interface-adjacent O vacancy for o-Hf0.5Zr0.5O2(100) on a-Al2O3, site 2.1 Å inside orthorhombic Hf0.5Zr0.5O2, counted from interface 1, coordinated to 2 Hf and 1 Zr by HSE (remark: one site in one model; a metastable level; this method missed its lab check) → vertical level above valence band of orthorhombic Hf0.5Zr0.5O2 (charge -1 to 0) 4.34 eV, relaxation energy after the vertical transition (charge -1 to 0) 1.17 eV, mass-weighted displacement ΔQ between the charge states (0/-1) 4.2 amu^½ Å